Computed values

With r2SCAN, we obtain for the As_Al defect in zinc-blende aluminum phosphide (space group F-43m) (q = +2) a separation between the arsenic atom and each of its 4 nearest phosphorus atoms of 2.36 angstrom and a longitudinal force constant Φ_L(As–P) for the 4 P atoms nearest to As of 5.6 eV/Å².

Calculations on the As_Ga defect in zinc-blende gallium phosphide (q = +2) with HSE06 yield a separation between the arsenic atom and each of its 4 nearest phosphorus atoms of 2.35 angstrom and a longitudinal force constant Φ_L(As–P) for the 4 P atoms nearest to As of 6.5 eV/Å².